{"formula": "ordered Hf0.75Ti0.25Se2", "sg": "C2/m, No. 12", "case": "sheet, 2 layers", "xc": "PBE+D3(BJ)", "remark": "doubtful", "electronic DOS in a window of about ±0.2 eV centered on the Fermi energy [states/eV per atom]": 0.097}
{"formula": "Ti2PtAu", "sg": "P4/mmm", "xc": "PBE", "electronic DOS in a window of about ±0.2 eV centered on the Fermi energy [states/eV per atom]": 1.217}
{"formula": "(111) fluorite-type cobalt disilicide surface", "case": "6.1 Å film", "xc": "LDA", "electronic DOS in a window of about ±0.2 eV centered on the Fermi energy [states/eV per atom]": 0.556}
{"formula": "(100) VMoC surface", "sg": "I-4m2, No. 119", "case": "8.3 Å film", "xc": "LDA", "electronic DOS in a window of about ±0.2 eV centered on the Fermi energy [states/eV per atom]": 0.916}
{"formula": "WMoSi4", "case": "(010) film, about 8 Å thick ({001} on the underlying tetragonal axes), with As for the outermost Si", "xc": "PW91", "remark": "doubtful", "electronic DOS in a window of about ±0.2 eV centered on the Fermi energy [states/eV per atom]": 0.760}
{"formula": "(110) RuFe2Ni surface", "sg": "P4/mmm, No. 123", "case": "8.4 Å film", "xc": "LDA", "electronic DOS in a window of about ±0.2 eV centered on the Fermi energy [states/eV per atom]": 1.743, "electron spin polarization in an energy window around E_F [%]": -7.08, "highest spin moment of any atom [μ_B]": 2.774}
{"formula": "(101) CsCl-type nickel monoaluminide surface", "case": "12.2 Å film", "xc": "PBEsol", "electronic DOS in a window of about ±0.2 eV centered on the Fermi energy [states/eV per atom]": 0.447}
{"formula": "(100) MnP-type chromium monophosphide surface", "case": "5.3 Å film", "xc": "PBE", "remark": "doubtful", "electronic DOS in a window of about ±0.2 eV centered on the Fermi energy [states/eV per atom]": 1.089}
{"formula": "Fe2O3 (iron(III) oxide)", "sg": "R-3c, No. 167", "case": "(0001) facet, 6.6 Å film", "xc": "r2SCAN+rVV10", "electronic DOS in a window of about ±0.2 eV centered on the Fermi energy [states/eV per atom]": 0.547, "electron spin polarization in an energy window around E_F [%]": -43.52, "highest spin moment of any atom [μ_B]": 3.237}
{"formula": "YSi2", "sg": "P6/mmm", "xc": "r2SCAN", "electronic DOS in a window of about ±0.2 eV centered on the Fermi energy [states/eV per atom]": 0.586}
{"formula": "(001) CoNiB2 surface", "sg": "P21/m, No. 11", "case": "10.7 Å film", "xc": "PBEsol", "electronic DOS in a window of about ±0.2 eV centered on the Fermi energy [states/eV per atom]": 0.501}
{"formula": "Li2RhPtGa4", "sg": "R-3m, No. 166", "xc": "PBE", "electronic DOS in a window of about ±0.2 eV centered on the Fermi energy [states/eV per atom]": 0.330}
{"formula": "SrAlSi", "sg": "P-6m2", "xc": "WC", "electronic DOS in a window of about ±0.2 eV centered on the Fermi energy [states/eV per atom]": 0.427, "average Fermi velocity [10⁵ m/s]": 5.734}
{"formula": "MoSTe", "sg": "P3m1", "case": "sheet, 3 layers", "xc": "LDA", "remark": "doubtful", "electronic DOS in a window of about ±0.2 eV centered on the Fermi energy [states/eV per atom]": 0.110}
{"formula": "millerite (nickel monosulfide)", "sg": "R3m, No. 160", "case": "(11-20) facet, 18.8 Å film", "xc": "PBEsol", "electronic DOS in a window of about ±0.2 eV centered on the Fermi energy [states/eV per atom]": 0.439}
{"formula": "Au3Ag2", "case": "(001) film, about 7 Å thick ({110} on the underlying cubic axes), with Cd for the outermost Ag", "xc": "PBE", "electronic DOS in a window of about ±0.2 eV centered on the Fermi energy [states/eV per atom]": 0.420}